Computed values

At the HSE06 level, interstitial cobalt (Co(i)) in ferroelectric lithium metatantalate (R3c) (remark: a lower state may be missing; a further charge may be stable; this method missed its lab check) shows a highest thermodynamically stable charge state of 4 e and a lowest stable charge state of 0.00 e.
According to harmonic transition-state theory on RPBE//rev-vdW-DF2, the CH3CH(CH3)OH* → CH3C(CH3)OH* + H* step on the (111) facet of Rh precovered with 1.3 hfac per nm² (1.57 nm² cell, hfac: hexafluoroacetylacetonate) (remark: may be too fast, as any rise to the separated fragments isn't counted) has a decadic logarithm of the forward rate coefficient in s⁻¹ at 200 °C of 1.8, a decadic logarithm of the forward rate coefficient in s⁻¹ at 300 °C of 3.8 and a decadic logarithm of the forward rate coefficient in s⁻¹ at 400 °C of 5.3.
According to r²SCAN with half a core hole, an O atom (neighbours Ga at 1.79 Å (which has 4 O), Ga at 1.88 Å (5 O), Ga at 1.99 Å (5 O); 1.44 Å from the defect) at an O vacancy (charge +2; the missing O was bonded to 3 Ga; nearest metals Ga at 1.6 Å, Ga at 2.1 Å, Ga at 2.2 Å, Ga at 3.1 Å and Ga at 3.3 Å) in Ga2O3 in the amorphous phase (remark: such values missed their lab check; a learned potential made the glass; includes a lasting rearrangement of the glass) has an O K-edge absorption onset shift relative to the same atom without the defect of 0.84 eV and a change in oxygen K-edge X-ray absorption centroid energy from that of the same atom without the defect of -0.28 eV.
At the r²SCAN + T-matrix and Boltzmann transport level, interstitial ruthenium (Ru(i)) in aluminium nitride (charge +2, no free-carrier scattering, 1e20 defects/cm³, averaged over directions) (remark: this method missed its lab check on dopants that give free carriers; the defect's scattering is probably a little low) shows a lattice contribution to thermal conductivity at 300 K including boundary scattering with Lb = 20 nm of 24.6 W m-1 K-1, a lattice contribution to thermal conductivity at 300 K including boundary scattering with Lb = 100 nm of 45.6 W m-1 K-1 and a lattice contribution to thermal conductivity at 300 K including boundary scattering with Lb = 1000 nm of 71.7 W m-1 K-1.
According to B2GP-PLYP-D3(BJ)//ωB97X-D3(BJ), the gas-phase dissociative electron attachment e⁻ + Mn(NH2)(CO)3 → Mn(CO)3 + NH2⁻ (remark: not checked against measurements; the double hybrid and the other functionals disagree; spin-contaminated) has an Eth (thermochemical, 0 K) of 3.63 eV.
At the r²SCAN+rVV10 level, the ligand transfer F* + HBr → Br* + HF, which hands Br to a top Li atom (originally bonded to 5 F) on LiF(100) (1.18 nm² cell) (remark: this method missed its lab check on barriers; a lower path may exist; the saddle may be that of another motion) shows an activation energy from the adsorbed state of 0.78 eV, an ETS relative to the separated reactants of 0.46 eV and a reverse barrier height referenced to the adsorbed products of 0.54 eV.
According to r²SCAN on HSE06 geometries, a manganese-for-hafnium substitution (Mn(Hf)) in hafnium zirconate (Pc) (polar orthorhombic phase, Hf and Zr in alternate (001) planes, charge -2, spin 5/2, about C1 symmetry, nucleus: Hf with 7 O at 2.05 to 2.28 Å, 3.69 Å from the atom with the most spin) (remark: hardly checked against measurements for such a metal; the isotropic part lacks core polarization) has an A_iso(¹⁷⁷Hf) of 0.66 MHz and an axial part (A∥ − A_iso)/2 of the ¹⁷⁷Hf hyperfine tensor of 0.09 MHz.
According to r²SCAN ΔSCF on r²SCAN+rVV10 geometries, an N atom (in C4H13N2Si; bonded to 2 C and Si; one of 2 alike) of the adsorbed product of the step Si-H* + SiH(NMe2)3 → Si-SiH(NMe2)2* + HNMe2 on (2×1)-reconstructed Si0.5Ge0.5(100) with each dimer atom capped by a single H (coverage 0.82 per nm²) (remark: its lab check passed, but had no case like this; one random arrangement of the alloy; the product may have lower forms) has an EB(N 1s) (adsorbate-free surface E_vac = 0, calibrated to one experimental line) of 402.87 eV.
At the ωB97M-V/SMD//B3LYP-D4 with 12 explicit outer waters plus a DLPNO-CCSD(T) correction found without them level, the formation of [Hg(C2O4)(OH)(H2O)]⁻ from aqueous [Hg(C2O4)(H2O)3] with release of H2O and H⁺ (ligand, in any protonation state: oxalate) (remark: the same calculation in ωB97M-V/SMD missed its lab check; the method's mean absolute error on like measurements is 1.9 log units) shows an acid dissociation constant (pKa) at 25 °C of 5.3.
At the r2SCAN level, an indium-for-nitrogen substitution (In(N)) in Ti2CN (I41/amd) (an ordered alloy) shows a q_Bader(In) of -0.30 e, a μ(In) of 0 Bohr magnetons, a relaxation volume ΔV_rel of 19.3 Å3, a nearest In–Ti separation of 2.43 angstrom, a nearest In–C separation of 3.03 angstrom and a nearest In–N separation of 3.06 angstrom.
At the all-electron r²SCAN ΔSCF on r²SCAN+rVV10 geometries level, a C atom (bonded to 2 H, O and C; one of 2 alike) of gaseous tetrahydrofuran (THF) (isolated molecule) shows a carbon 1s core-electron binding energy shift (ΔCEBE) from C bonded to 4 H in gaseous CH4 of 1.05 eV.
At the PBEsol level, disorder due to antisite defects in zirconium trialuminide (Pm-3m) (long-range order parameter 0.00, where 1 is ordered and 0 random) (remark: the lattice partly rebuilt itself on relaxing; a cell changed shape, which a film might not allow) shows a calculated density of 4.01 g cm⁻³ and a volume change relative to the perfect crystal with the same number of lattice sites (uncertainty at least 0.5 percentage points) of 5.4 %.
According to PBEsol on rescaled r²SCAN geometries (VASP), interstitial H at the coherent twin boundary on (111) in Au (Fm-3m) (relative to its lowest site in the bulk) (remark: not checked against measurements) has a relative energy of the site adjacent to 4 gold atoms at a distance of 1.8 Å from the middle of the fault of -0.039 eV.
At the rev-vdW-DF2 level, H in place of one Si atom 4.4 Å below the Si-terminated tetragonal MoSi2(112) surface (H sits at the side of the vacancy, whose formation is included) shows a signed vertical distance of H above the clean slab's top atoms of -4.01 angstrom, a Δr(H) relative to the lattice site of 0.88 angstrom, a shortest d(H–Mo) of 1.77 angstrom, a shortest d(H–Si) of 2.19 angstrom, a Bader net atomic charge Q(H) of -0.27 e and a maximum host-atom displacement Δr_max of 0.15 angstrom.
At the r2SCAN level, an O atom (bonded to 3 In; 3.19 Å from the defect) at an O vacancy with one H 3.2 Å away (charge -1; as H on metal; the missing O was bonded to 1 In and 2 Ga; the metals nearest to the vacant site are In at 1.7 Å, Ga at 1.7 Å, Ga at 2.2 Å, Ga at 2.6 Å and Ga at 3.5 Å) in In-Ga-O in the amorphous phase (In:Ga at. ratio 1:1) (remark: such values missed their lab check; a learned potential made the glass; metals trap two of the electrons, and in HSE06 such forms are almost never as stable as charge +1; includes a lasting rearrangement of the glass) shows an electric quadrupole coupling constant C_Q of the O-17 nucleus of 5.69 MHz and a ηQ of 0.55.
According to RPBE//rev-vdW-DF2, the reaction Ti(cyclo[CCHCHCHCH])(N(CH3)2)3* → Ti(N(CH3)2)3* + cyclo[CCHCHCHCH]* on Si/Ti-terminated C54-TiSi2(131) (axes a < b < c) (remark: an adsorbate's ring lies on the surface, and has nearly left its metal; the barrier may be too low, as DFT didn't follow the whole path) has a forward barrier Ea,fwd, referenced to the adsorbed reactant of 0.55 eV.
According to PBEsol on HSE06 geometries, N on O's site next to a vacancy of Mg in MgO (Fm-3m) (charge +1, spin 1, about Cs symmetry, nucleus: O with 6 Mg at 2.07 to 2.15 Å, 3.95 Å from the atom with the most spin, mean of 2 alike) has an isotropic hyperfine interaction with the oxygen-17 nucleus of -0.69 MHz, a ¹⁷O anisotropic HFCC A_aniso (A∥ = A_iso + 2A_aniso) of -0.50 MHz, a quadrupolar coupling constant χ of oxygen-17 of 0.53 MHz and a site spin magnetisation (Voronoi-cell integration) of 0.005 electrons.
At the DD-PBE0 on HSE06 geometries level, a vacancy of B next to interstitial H in BN (F-43m) (charge 0, spin 1, about C3v symmetry, nucleus: B with 4 N at 1.56 Å, 2.89 Å from the atom with the most spin, mean of 3 alike) shows an isotropic ¹¹B hyperfine coupling constant of -1.14 MHz, a ¹¹B anisotropic hyperfine constant b (A∥ = a + 2b) of 0.37 MHz, a nuclear quadrupole coupling constant of ¹¹B of -0.01 MHz and a site spin magnetisation (Voronoi-cell integration) of -0.002 electrons.
According to ωB97M-V/SMD//B3LYP-D4 with no outer waters, [Bi(NO3)2(H2O)4]⁺ dissolved in water (distorted dodecahedral, singlet, ligand bound by 4 O; ligand, in any protonation state: nitrate) has a lowest Bi–O(L) Wiberg bond order of 0.19, a highest Wiberg bond order from Bi to the ligand's O of 0.20, a min. Bi–O(aqua) Wiberg bond order (WBO) of 0.26 and a highest Wiberg bond index (WBI) between Bi and a coordinated water molecule of 0.27.
According to G0W0@ωB97X-D3(BJ)//ωB97X-D3(BJ), gaseous As(tBu)Cl2 (name: (tert-butyl)dichloroarsine) has a binding energy of occupied level 13, counted from the highest, with levels of like energy grouped of 17.9 eV and a binding energy of occupied level 14, counted from the highest, with levels of like energy grouped of 20.0 eV.
At the r2SCAN level, an O atom (bonded to 1 In and 2 Ga; to 1 In and 3 Ga without the defect; 2.88 Å from the defect) at interstitial H (charge +1; as a hydroxyl; nearest metals Ga at 2.5 Å, In at 2.6 Å, Ga at 2.6 Å, Ga at 2.7 Å and In at 2.8 Å) in amorphous In-Ga oxide (In:Ga = 1:5) (remark: such values missed their lab check; a learned potential made the glass) shows an electric quadrupole coupling constant C_Q of the O-17 nucleus of 3.54 MHz and a ηQ of 0.64.
According to rev-vdW-DF2//r²SCAN+rVV10, MgCp2 adsorbed on hydroxylated bixbyite In2O3(111), with 3.4 bridging OH per nm² (coverage 0.56 per nm², intact) (remark: not checked against measurements; partly dissociated, with a bond stretched by over 18%; a bond of the surface opens) has an adsorption energy, defined as E(adsorbate/surface) − E(surface) − E(free adsorbate) of -1.15 eV.
At the r²SCAN+rVV10 level, the band of the umbrella of CH3 bonded to N (mixed with the antisymmetric deformation of CH3 bonded to Si and W; 2 modes per cell) at the reacting site after the step SiMe3(NMe2) → SiMe3* + NMe2* on pristine W(110) (1.1 nm² cell) (remark: such values missed their lab check in r2SCAN+rVV10; the product may have lower forms) shows an intensity-weighted ⟨ν̃_harm⟩ of 1442 1/cm and a harmonic wavenumber with deuterium substituted for hydrogen of 1094 1/cm.
At the r2SCAN level, a Ga atom (neighbours O at 1.82 and 1.97 Å; H at 1.68 Å; nearest metal Zn at 2.76 Å; 1.68 Å from the defect) with the most spin in its sphere at an O vacancy holding one H (charge 0; as H on metal; the missing O was bonded to 1 In, 1 Ga and 1 Zn; nearest metals Ga at 2.1 Å, Zn at 2.2 Å, In at 2.5 Å, Zn at 3.0 Å and Zn at 3.5 Å) in a-In–Ga–Zn–O with cation ratio In:Ga:Zn = 4:2:3 (remark: a learned potential made the glass; it may ionize in a larger cell; this form is never the stable one in HSE06) shows a l = 0 component of the spin population in the atom's PAW augmentation sphere of 0.139 electrons, a p-projected spin density integrated over the atomic PAW sphere of 0.120 electrons and a spin-up minus spin-down d occupation in the atom's PAW sphere of -0.001 electrons.
At the RPBE level, C11b WSi2 with Ru substituted on Si sites at the (114)[1-10] symmetric tilt grain boundary (one solute atom per 0.82 nm²) (remark: not checked against measurements) shows an energy change on moving the solute from a substitutional site in bulk WSi2 to the most stable segregation site of -3.22 eV.
According to rev-vdW-DF2, an ordered monolayer of the phosphonic acid C18H39O3P (R-PO(OH)2 → RPO3H* + ½ H2, R = octadecyl) on clean iridium (111) surface (3.93 molecules per nm², 1 per cell) (remark: not checked against measurements; a thicker slab probably binds a little more strongly) has a ΔE_rxn per molecule (vs uncoated surface + gas, negative if favourable) of -2.75 eV and an energy change per unit area on reaction of the gas with the uncoated surface (negative if energy is released) of -10.8 eV/nm².
At the transition-state theory on r²SCAN+rVV10 level, the reaction O-SiH2(NMe2)* + H2O → O-SiH2(OH)* + HNMe2 (co-reactant's ligand exchange; following O-H* + SiH2(NMe2)2 → O-SiH2(NMe2)* + HNMe2; the grafted Si is bonded to one O of the surface) on α-cristobalite SiO2(101) with 4.9 single silanols per nm² (1.63 nm² cell) (remark: this method missed its lab check on barriers) shows a log10 of the rate constant (s⁻¹) for reaction from the adsorbed state at 300 °C of 6.7 and a log10 of the rate constant (s⁻¹) for reaction from the adsorbed state at 400 °C of 7.3.
At the HSE06 on r²SCAN+rVV10 geometries level, Mg/W co-substituted ZrO2 (monoclinic, P21/c) with cation fractions of 6.25% and 6.25%, respectively (stress-free, one quasi-random Zr28Mg2W2O64 cell) (remark: not checked against measurements) shows a highest occupied electronic level measured from that of the polar Pca2_1 structure, with energies lined up at the anions of -0.01 eV and a conduction-band-minimum shift from the polar Pca21 phase's value, anion-aligned of -0.10 eV.
According to r²SCAN+rVV10, the reaction As-Se + HCl → As-Cl + H-Se of one molecule with one As-Se bond in As2Se3 glass (at one 2.42 Å bond picked as typical, with the attacked As bonded to 3 Se, and the leaving Se to 2 As at an angle of 100° to the bond, in the product) (remark: a learned potential made the glass) has a Bader charge on As at the site of attack of 0.74 e, a QTAIM charge of the leaving Se atom of -0.08 e, a Bader charge of the chlorine from the molecule of -0.51 e and a partial charge (Bader) on the transferred H of 0.00 e.
According to PBEsol, Ti-doped m-Hf0.5Zr0.5O2 (P21/c), 12.5 cat% Ti (clamped to the polar phase's (001) plane at -2% biaxial strain, in its own lowest orientation, one quasi-random Hf14Zr14Ti4O64 cell) (remark: not checked against measurements) has a direction-averaged clamped-strain static permittivity of 20.7, a static permittivity normal to the film at fixed strain, with its long axis along the film's normal and its twofold axis in the film's plane of 16.8, an average high-frequency dielectric constant ε∞ of 5.45, a smallest eigenvalue of the static εr tensor at zero strain change of 16.4, an ε2^S (static, ε1^S ≤ ε2^S ≤ ε3^S, principal values) of 22.4 and a largest eigenvalue of the static dielectric tensor at fixed strain of 23.2.
According to r²SCAN ΔSCF on r²SCAN+rVV10 geometries, a surface O atom (bonded to H and 2 Al, and to Ta of the adsorbate; donating 2 H bonds to O; 0.2 Å above the adsorbate-free surface's top heavy atom) beside intact adsorbed Ta(NtBu)(NMe2)3 on hydroxylated α-Al2O3(0001) (15.3 bridging OH/nm²) (coverage 0.73 per nm²) (remark: its lab check passed, but had no case like this) has an EB(O 1s) (adsorbate-free surface E_vac = 0, calibrated to one experimental line) of 535.54 eV, a ΔEB(O 1s) relative to the substrate line of 1.30 eV, an initial-state component of the O 1s binding energy shift with respect to the substrate line of 1.14 eV and a relaxation contribution to the O 1s chemical shift with respect to the substrate peak of 0.16 eV.
According to HSE06-D3(BJ) on r²SCAN+rVV10 geometries, one N atom on free-standing monolayer h-BN, single B vacancy with 3 rim atoms replaced by O (remark: r2SCAN+rVV10 missed the one such barrier measured; the highest hop lies on one face, not in the crossing; the atom probably desorbs more easily than it passes; the top is a crossing of two spin states, not a saddle; changing places with one of the sheet's atoms may be far easier; a lower state that displaces an atom of the sheet isn't counted; partly strain, at r2SCAN+rVV10's lattice constant) has an activation energy for passage through the sheet from the lowest-energy site of 1.44 eV.